Computed values

## LaPd in Cmcm, (010) top surface, current in that plane and perpendicular to [100], single crystal with fully diffuse surfaces
r2SCAN + a Boltzmann size-effect model results
remark: not checked against measurements; its bulk resistivity comes from a calculation that missed its lab check
film resistivity ρ at t = 5 nm, T = 295 K: 25.9 micro-ohm cm
film resistivity ρ at t = 10 nm, T = 295 K: 21.6 micro-ohm cm
film resistivity ρ at t = 20 nm, T = 295 K: 19.3 micro-ohm cm

## adsorbed MoOBr on Mo(110)
detailed balance with unit sticking on rev-vdW-DF2 results
remark: this method missed its lab check on binding energies
log10 k_des(200 °C) in s⁻¹: -45.5
log10 k_des(300 °C) in s⁻¹: -34.3
log10 k_des(400 °C) in s⁻¹: -26.5

## bare tungsten(110), reaction C6H13S* → C6H12 + SH* at a full inhibitor layer of hexanethiol (bound by HexSH → C6H13S* + ½ H2; 6.1 per nm²), 1.48 nm² supercell
r2SCAN+rVV10 results
remark: the product isn't quite the equation's; the reference surface relaxed to a lower form
interatomic distance across the newly formed H–S bond in the relaxed product: 1.38 angstrom

## a-In–Ga–Zn–O with cation ratio In:Ga:Zn = 3:1:2, O atom (bonded to 3 In and 1 Zn; 2.43 Å from the defect) at interstitial H (charge +1; as a hydroxyl; nearest metals In at 2.6 Å, In at 2.7 Å, In at 2.8 Å, Ga at 2.8 Å and In at 2.9 Å)
r2SCAN results
remark: such values missed their lab check; a learned potential made the glass
¹⁷O quadrupolar coupling constant C_Q: -2.71 MHz
quadrupolar asymmetry parameter ηQ: 0.75

## the aqueous cleavage of the Si-Si bond of SiH2(OH)-Si(OH)3 (a cluster model of silicon) by OH⁻, 3 further explicit waters, etchant at 1 mol/L, associative path
ωB97M-V/C-PCM//B3LYP-D4 results
remark: this method missed its lab check; the change with temperature is unreliable
log10(k_Eyring/s⁻¹) per bond at 80 °C with 1 mol/L etchant: 6.2

## gas-phase dissociation α-terpinene⁺ → C7H9⁺ (SMILES CC1=CC=[C]CC1) + iPr, parent molecule: 1-isopropyl-4-methyl-1,3-cyclohexadiene
ωB97M-V//ωB97X-D3(BJ) results
remark: not checked against measurements; a ground state's spin is unsure
dissociation energy at 0 K: 4.34 eV

## Zn-doped m-ZrO₂ (P21/c), 3.12 cat% Zn, with 1.56% compensating O vacancies, film constrained in plane to the (001) net of the polar phase, biaxially strained by -2%, own lowest-energy orientation, alloy modeled by one Zr₃₁ZnO₆₃ SQS
LDA results
remark: not checked against measurements
shortest axis of the pseudocubic unit cell: 4.913 angstrom
intermediate pseudocubic lattice parameter: 5.101 angstrom
largest of the three pseudocubic cell lengths: 5.325 angstrom

## Ga1 In1 O4 Zn1 in P2/m, no. 10, substitutional nitrogen impurity at the oxygen site, cation-ordered structure, O site coordinated by 3 In + 1 Zn (mean distance 2.12 Å), total magnetic moment 0 μB for q = +5 and 1 μB for q = +4
r2SCAN results
remark: it has rearranged away from the named sites; an unsure charge correction; one charge would lose its carrier to a band; this method missed its lab check
(5+/4+) CTL above the VBM: -0.73 eV
(5+/4+) CTL below the CBM: 2.52 eV

## TaH3Cp adsorbed on N-terminated ε-TaN(10-11)
optB88-vdW//rev-vdW-DF2 results
remark: the same calculation in rev-vdW-DF2 missed its lab check
E_form (ref. Ta(s), CH₄(g), H₂(g)): 1.60 eV

## clean (110) surface of tantalum, O atom (bonded to H and C, and to 2 Ta of the surface) of intact adsorbed MeOH, at a coverage of 0.81/nm²
RPBE ΔSCF on r2SCAN+rVV10 geometries results
remark: at best metastable, as a reacted form is lower
O 1s core-level binding energy (CLBE, Fermi-level reference, aligned to one measured peak): 533.78 eV

## clean (110) InP, reaction PH2C(CH3)3(g) → PHC(CH3)3* + H* (dissociative adsorption; PHC(CH3)3 goes to the In atom and H to the P atom) at two bonded surface atoms (bare In and bare P), 1.47 nm² supercell
transition-state theory on rev-vdW-DF2//r2SCAN+rVV10 results
remark: r2SCAN+rVV10 missed its lab check on barriers
log_10 k(400 °C) for barrier crossing by the adsorbed reactant (k in s⁻¹): 4.1
log_10 k(550 °C) for barrier crossing by the adsorbed reactant (k in s⁻¹): 5.8
log_10 k(700 °C) for barrier crossing by the adsorbed reactant (k in s⁻¹): 6.9

## ruthenium thermal ALD on the Ru(0001) surface by alternating Ru(CH₂CHCHCH₂)(CO)₃ and H₂O pulses, doses: 10 Pa for 2 s then 100 Pa for 10 s, with 5 s purges
a mean-field microkinetic model on r2SCAN+rVV10//rev-vdW-DF2 (worse than guessing on published processes) results
remark: this model missed its lab check; the precursor already loosens a ligand as it lands; the model has no sink for the precursor's carbon, so any that stays limits growth; self-limited growth
net Ru deposition per ALD cycle at 400 °C: 4.0 atoms/nm²

## uncovered W(110) vs. NH₂/NH-terminated amorphous Si₃N₄ (4.3 and 4.3 per nm² respectively), initial uptake of tetraisopropoxohafnium after the inhibitor bis(dimethylamino)dimethylsilane (100 Pa; a full layer wherever it stays), 10 Pa precursor partial pressure
transition-state theory on optB88-vdW//r2SCAN+rVV10 (no better than guessing on published processes) results
remark: r2SCAN+rVV10 missed its lab check on sticking probabilities; first steps on ideal surfaces, not a film's selectivity; one patch of a glass that a learned potential made; the slab has a lower form; this approach missed its lab check on selectivity; uptake on W(110) may be too high
log10 of the uptake rate ratio of W(110) to Si₃N₄ at 150 °C: -12.9
log10 of the uptake rate ratio of W(110) to Si₃N₄ at 250 °C: -12.4
log10 of the uptake rate ratio of W(110) to Si₃N₄ at 350 °C: -11.8

## Si–O bond cleavage by H2O in the tin silicate cluster Si(OH)₃-OSn(OH)₃ in aqueous solution, in neat water with 3 additional explicit waters, associative route
ωB97M-V/SMD//B3LYP-D4 results
remark: this method missed its lab check; includes the metal's uptake of water; the metal may hold too few waters; forms with a further bridge, which can be much lower, were left out
electronic complexation energy (reactant complex minus separated reactants): -107.2 kJ/mol
ΔEel(separated reactants → TS1, Si–O formation + H transfer): -39.5 kJ/mol
electronic energy of the adduct intermediate relative to the separated reactants: -72.5 kJ/mol
electronic energy ΔE of the second TS (rupture of the Si–O bond) measured from the separated reactants: -60.0 kJ/mol
electronic energy of the product complex relative to the isolated reactants: -90.5 kJ/mol

## vacancy-compensated Fe-doped Pca2₁ ZrO₂, Fe on 18.8% of cation sites and vacancies on 4.69% of O sites, zero external stress, random alloy modelled by one Zr₂₆Fe₆O₆₁ SQS
r2SCAN+rVV10 results
mean strain-clamped static permittivity, electronic plus ionic: 31.8
static relative permittivity εr along the long axis a at constant strain: 23.7
εb at fixed strain (static): 29.4
ε33^S (static, polar axis c): 42.2

## gas-phase reaction SnMeF3 → SnMeF2 + F
a collision-limit estimate on CCSD(T)//PBE0-D3(BJ) results
remark: not checked against measurements
upper-bound log10 k(p→∞) at 200 °C, with k in s⁻¹: -35.2
upper-bound log10 k(p→∞) at 300 °C, with k in s⁻¹: -26.0
upper-bound log10 k(p→∞) at 400 °C, with k in s⁻¹: -19.5

## β-Si₃N₄ in P6₃/m, no. 176, nitrogen vacancy, 3-coordinate N site, mean N–Si bond length 1.74 Å, spin-only moments 0 μB (charge -1) and 1 μB (charge -2), charge -2 in a higher-lying local minimum
r2SCAN results
remark: such energies were too low in their lab check
vertical photoionization energy for electron emission from charge state -2: 1.52 eV
vertical emission energy for radiative hole capture at charge state -2: 3.46 eV

## Al-doped HfO₂/SiO₂ gate stack on Si(001), O atom (bonded to 1 Si at 1.59 Å and 1 Hf at 1.95 Å with an angle of 122°; 1.0 Å into the amorphous HfO2 from the SiO2/HfO2 interface nearest the channel's lower face) in a stack
r2SCAN ΔSCF on HSE06 geometries results
remark: atoms' shifts narrowly missed their lab check; one small model of the interface; includes this model's interface dipole
O 1s CLS (ref. mean BE inside a-SiO₂ on the upper channel surface): -0.62 eV

## adsorbed Pt(CH₂CHCH₂)(CH₂CCH₂) on Pt(111)
rev-vdW-DF2 results
d_min(Pt_ads-Pt_surf): 2.63 angstrom
shortest C–Pt bond length between adsorbate and surface: 1.97 angstrom
longest Pt-C bond length in the adsorbate: 2.23 angstrom
longest C–C bond in the adsorbed species: 1.48 angstrom

## ordered Ge₀.₂₅Si₀.₇₅ in P-4m2, no. 115, substitutional strontium impurity at the silicon site, ordered alloy, Wyckoff position 2g with 2 Si and 2 Ge neighbors at an average distance of 2.38 Å
r2SCAN with HSE06 band edges results
remark: a charge may not be stable; such peaks were too low in GaN; this method missed its lab check on levels
vertical emission energy for radiative hole capture by the -1 state: 0.64 eV

## amorphous In-Ga-Zn oxide (In:Ga:Zn = 2:1:3), In atom (bonded to 6 O at 2.08 to 2.41 Å), defect-free, quenched sample 1
HSE06 on r2SCAN geometries results
remark: such values missed their lab check, which had only other elements; a learned potential made the glass
nuclear quadrupole interaction constant C_Q(¹¹⁵In): -271 MHz

## gas-phase atomization of CS to C + S
B2GP-PLYP-D3(BJ)//ωB97X-D3(BJ) results
remark: not checked against measurements
bond dissociation energy at 0 K: 7.17 eV

## aqueous equilibrium [NbO(OH)4(H2O)]⁻ ⇌ [NbO2(OH)3]²⁻ + H2O + H⁺
ωB97M-V/SMD//B3LYP-D4 with no outer waters and a literature proton hydration energy results
remark: this method missed its lab check; the method's mean absolute error on like measurements is 4.1 log units
negative base-10 logarithm of the acid dissociation constant at 25 °C: 14.5
standard free energy of reaction (ΔG°_r, 25 °C): 82.8 kJ/mol

## monoclinic HfO₂, zirconium–oxygen complex (Zr_Hf–Oᵢ), charge -2, atom: Zr with 8 O at 2.08 to 2.52 Å, part of the defect
r2SCAN results
ground-state Bader charge of Zr: 2.64 e

## the gas-phase dissociative ionization e⁻ + TaCl4(NC4H8) → TaCl3(NC4H8) + Cl⁺ + 2 e⁻, ligand: pyrrolidino
r2SCAN-D4//ωB97X-D3(BJ) results
remark: not checked against measurements
reaction threshold energy from thermochemistry at 0 K: 17.07 eV

## Al1 Ti1 in P4/mmm, no. 123, unsupported nanowire of diameter 0.63 nm with its axis along [001], made, indices of the four-atom cell, 8 atoms per repeat, as Al4Ti4
RPBE on rescaled r2SCAN geometries results
Fermi-level DOS per atom: 0.684 states/(eV atom)

## amorphous SiO2 with 4.1 OH per nm², reaction [C5H13O2Si]* + Mo(PhEt)2 → [C5H13O2Si]Mo(PhEt)* + PhEt (Mo(PhEt)2 = bis(ethylbenzene)molybdenum) at a full inhibitor layer of trimethoxy(propyl)silane (bound by Si(nPr)(OMe)3 + H* → SiC5H13O2* + CH4O; 2.8 per nm²), 1.45 nm² cell, gas at 10 Pa
transition-state theory on optB88-vdW//r2SCAN+rVV10 results
remark: not checked against measurements; from a constrained structure, not a true saddle; one patch of a glass that a learned potential made; the slab has a lower form; with estimated vibrations
Arrhenius activation energy referenced to the adsorbed state at 250 °C: 2.82 eV
log10 of the first-order rate constant for reaction of the adsorbed species, in s⁻¹, at 250 °C: -14.4
log10 γ (γ = reaction probability per collision) at 250 °C: -24.6

## gaseous IrCp(CO)2, name: dicarbonyl(cyclopentadienyl)iridium
ωB97M-V without VV10//ωB97X-D3(BJ) results
remark: not checked against measurements
static isotropic electronic polarizability α_iso: 17.3 Å^3

## rutile SnO₂, tin vacancy, charge -2, spin 1, about Ci symmetry, nucleus: Sn with 6 O at 2.06 to 2.08 Å, 3.57 Å from the atom with the most spin, mean of 2 alike
PBEsol on HSE06 geometries results
remark: this charge is never the stable one; the isotropic part lacks core polarization
isotropic ¹¹⁹Sn hyperfine coupling constant A_iso: 19.5 MHz
anisotropic ¹¹⁹Sn hyperfine coupling constant b (A∥ = a + 2b): -0.42 MHz

## MoSi₂(112) surface reaction cyclo[CH(SiH)CHCHCHCH]* → cyclo[CH(Si)CHCHCHCH]* + H* (tetragonal crystal structure, silicon termination)
r2SCAN+rVV10//rev-vdW-DF2 results
remark: not checked against measurements; the surface itself rearranges
reaction energy with each species adsorbed separately: -0.18 eV

## 4H-SiC, substitutional titanium impurity at the silicon site, Si_k site, net magnetic moment 0 μB when the charge is 0 and 1 μB when it is -1
r2SCAN results
remark: one charge would lose its carrier to a band
ΔQ in the one-dimensional configuration coordinate diagram (0/-1): 0.92 amu^½ Å
largest atom displacement on changing charge state, 0/-1: 0.10 angstrom

## gaseous SH(OEt), name: ethoxohydridosulfur
binary-encounter-Bethe (BEB) theory on Hartree-Fock orbitals with an ωB97M-V threshold results
remark: not checked against measurements
maximum of the total ionization cross section σ_ion(E) for electron collisions: 10.4 Å²
electron impact energy at maximum σ_ion: 77 eV